First-principles data

formula; case; theory; remark; lower limit of log10 r_uptake(W(110)) − log10 r_uptake(Si3N4) at 150 °C; lower limit of log10 r_uptake(W(110)) − log10 r_uptake(Si3N4) at 250 °C; lower limit of log10 r_uptake(W(110)) − log10 r_uptake(Si3N4) at 350 °C; upper bound on log10 of the uptake-rate ratio, W(110) to Si3N4, at 150 °C; upper bound on log10 of the uptake-rate ratio, W(110) to Si3N4, at 250 °C; upper bound on log10 of the uptake-rate ratio, W(110) to Si3N4, at 350 °C
uncovered W(110) vs. NH2/NH-terminated amorphous Si3N4 (4.3 and 4.3 per nm² respectively); "initial uptake of HfCl4 after the inhibitor 1-hexyne (100 Pa; a full layer wherever it stays), precursor at 10 Pa"; transition-state theory on rev-vdW-DF2//r2SCAN+rVV10 (no better than guessing on published processes); "this method missed its lab check on sticking probabilities; first steps on ideal surfaces, not a film's selectivity; one patch of a glass that a learned potential made; the limits are for a further step that takes 1 s or no time; the slab has a lower form; this approach missed its lab check on selectivity; uptake on Si3N4 may be too high; uptake on W(110) is rough"; -34.7; -31.5; -29.3; -28.5; -23.9; -20.8